{"formula": "ZrNb2ReS8", "sg": "P3m1, no. 156", "xc": "LDA", "electronic density of states near the Fermi level (within about 0.4 eV) [states/eV per atom]": 0.593}
{"formula": "PdSiTe", "sg": "Pca21, no. 29", "case": "under biaxial strain of +2% in the (100) plane", "xc": "TM", "remark": "doubtful: the average over energy may be far from the value at the Fermi level itself, and can even change the other way", "electronic density of states near the Fermi level (within about 0.4 eV) [states/eV per atom]": 0.229}
{"formula": "NbWMn2", "sg": "P4/mmm", "case": "P4/mmm order with 67% unlike pairs", "xc": "HSE06", "electronic density of states near the Fermi level (within about 0.4 eV) [states/eV per atom]": 0.426}
{"formula": "Zr2MnCu", "sg": "Immm", "case": "+3% biaxial strain in the (001) plane, other dimensions held", "xc": "SG4", "electronic density of states near the Fermi level (within about 0.4 eV) [states/eV per atom]": 0.974, "energy difference ΔE with respect to the unstrained lattice [meV per atom]": 26.45, "half-trace of the in-plane stress tensor (compression negative) [GPa]": 8.496}
{"formula": "HfTi3SiC2", "sg": "Cmcm, no. 63", "xc": "WC", "electronic density of states near the Fermi level (within about 0.4 eV) [states/eV per atom]": 0.481}
{"formula": "W2Mo4AlGa", "sg": "P1", "xc": "r2SCAN", "electronic density of states near the Fermi level (within about 0.4 eV) [states/eV per atom]": 0.415, "E − E(Pmmm ordering) [meV per atom]": -1.125}
{"formula": "NbO3", "sg": "P21/m, no. 11", "xc": "r2SCAN+D3(BJ)", "electronic density of states near the Fermi level (within about 0.4 eV) [states/eV per atom]": 0.107}
{"formula": "silver(I) arsenate (Ag3AsO4)", "sg": "P-43n, no. 218", "case": "under biaxial strain of -2% in the (001) plane", "xc": "PBEsol", "electronic density of states near the Fermi level (within about 0.4 eV) [states/eV per atom]": 0.315, "energy difference ΔE with respect to the unstrained lattice [meV per atom]": 3.161, "half-trace of the in-plane stress tensor (compression negative) [GPa]": -1.683}